ωB97X-D3(BJ) gives the gas-phase abstraction Mo((CH3)3CN)2(N(CH3)2)2 + CH3 → Mo((CH3)3CN)2(CH3NCH2)(N(CH3)2) + CH4 a length of the first reactant's carbon–hydrogen bond undergoing reaction of 1.10 Å, a MBO of the reacting C–H bond in reactant 1 of 0.95, a Hirshfeld atomic charge on molybdenum in reactant 1 of 0.76 e and a Hirshfeld (stockholder) charge on the carbon atom at the site of reaction in the first reactant of -0.07 e.

ωB97X-D3(BJ) gives the transition state of the gas-phase abstraction Co(tmeda)Cl2 + OH → Co(CH3N(CH3)CH2CHN(CH3)CH3)Cl2 + H2O (triplet path; tmeda: tetramethylethylenediamine) (remark: spin-contaminated) a r(C–H) for the bond being broken of 1.21 Å, a Mayer bond order of the breaking C–H bond of 0.64, an incipient O–H bond distance of 1.33 Å and a Mayer bond order of the forming O-H bond of 0.41.

ωB97X-D3(BJ) gives the formation of Al(CH2)(CH3)Cl and NH3 from Al(CH3)2Cl and NH2 via gas-phase abstraction a length of the first reactant's carbon–hydrogen bond undergoing reaction of 1.10 Å, a MBO of the reacting C–H bond in reactant 1 of 0.93, a Hirshfeld atomic charge on aluminum in reactant 1 of 0.58 e and a Hirshfeld (stockholder) charge on the carbon atom at the site of reaction in the first reactant of -0.31 e.

ωB97X-D3(BJ) predicts that the reactant-side complex of the gas-phase abstraction Sb(N(CH3)2)3 + OH = Sb(CH3NCH2)(N(CH3)2)2 + H2O (doublet state) has a C-H internuclear distance for the bond broken in going from reactants to products of 1.10 Å, a MBO(C–H) for the bond broken during the reaction of 0.95, an O–H distance (bond formed in the reaction) of 2.52 Å and an oxygen-hydrogen bond order from Mayer analysis for the bond that the reaction forms of 0.00.

ωB97X-D3(BJ) gives the gas-phase abstraction Si(CH3)4 + NH2 → Si(CH2)(CH3)3 + NH3 a length of the first reactant's carbon–hydrogen bond undergoing reaction of 1.10 Å, a MBO of the reacting C–H bond in reactant 1 of 0.93 and a Hirshfeld (stockholder) charge on the carbon atom at the site of reaction in the first reactant of -0.24 e.

ωB97X-D3(BJ) predicts that the reactant complex of the gas-phase abstraction Ru(MeCp)2 + O → Ru(cyclo[C(CH2)CHCHCHCH])(MeCp) + OH (on the triplet surface) has a C-H internuclear distance for the bond broken in going from reactants to products of 1.10 Å, a MBO(C–H) for the bond broken during the reaction of 0.95, an O–H distance (bond formed in the reaction) of 2.62 Å and an oxygen-hydrogen bond order from Mayer analysis for the bond that the reaction forms of 0.02.

ωB97X-D3(BJ) gives the gas-phase abstraction Rh(EtCp)(cod) + OH → Rh(cyclo[C(CH2CH2)CHCHCHCH])(cod) + H2O (cod: 1,5-cyclooctadiene) a length of the first reactant's carbon–hydrogen bond undergoing reaction of 1.10 Å, a MBO of the reacting C–H bond in reactant 1 of 0.97, a Hirshfeld atomic charge on rhodium in reactant 1 of 0.35 e and a Hirshfeld (stockholder) charge on the carbon atom at the site of reaction in the first reactant of -0.12 e.

ωB97X-D3(BJ) predicts that the transition state of the gas-phase abstraction Cu(P(CH3)3)(acac) + H → Cu(P(CH2)(CH3)2)(acac) + H2 (doublet path; acac: acetylacetonate) has a r(C–H) for the bond being broken of 1.37 Å, a Mayer bond order of the breaking C–H bond of 0.45, a d(H–H) of the forming bond of 0.95 Å and a MBO(H–H) for the bond being formed of 0.52.

ωB97X-D3(BJ) predicts that gas-phase abstraction from SiH(CH3)3 by atomic fluorine to form SiH(CH2)(CH3)2 and HF has a length of the first reactant's carbon–hydrogen bond undergoing reaction of 1.10 Å, a MBO of the reacting C–H bond in reactant 1 of 0.93 and a Hirshfeld (stockholder) charge on the carbon atom at the site of reaction in the first reactant of -0.24 e.

ωB97X-D3(BJ) predicts that the gas-phase Nb(N(CH3)2)5···H reactant complex of the abstraction giving Nb(CH3NCH2)(N(CH3)2)4 + H2 (doublet state) has a C-H internuclear distance for the bond broken in going from reactants to products of 1.10 Å, a MBO(C–H) for the bond broken during the reaction of 0.95, a H–H distance (bond formed in the reaction) of 2.16 Å and a H–H Mayer bond order (bond formed in the reaction) of 0.00.

ωB97X-D3(BJ) gives the gas-phase oxidative addition Pt(acac)2 + CH4 → PtH(acac)2(CH3) (acac: acetylacetonate) a distance in the product between the formerly bonded C and H atoms of 2.46 Å, a BO_Mayer(C–H) of the broken bond in the product of 0.03, a Pt-C distance in the product (new bond) of 2.02 Å, a Mayer bond order of the new Pt-C bond in the product of 1.00, a Pt-H distance in the product (new bond) of 1.53 Å and a Mayer bond order of the new Pt-H bond in the product of 0.92.

ωB97X-D3(BJ) gives the gas-phase abstraction Ru(C2H5)Cp(CO)2 + F → Ru(C2H4)Cp(CO)2 + HF a length of the first reactant's carbon–hydrogen bond undergoing reaction of 1.10 Å, a MBO of the reacting C–H bond in reactant 1 of 0.97, a Hirshfeld atomic charge on ruthenium in reactant 1 of 0.33 e and a Hirshfeld (stockholder) charge on the carbon atom at the site of reaction in the first reactant of -0.14 e.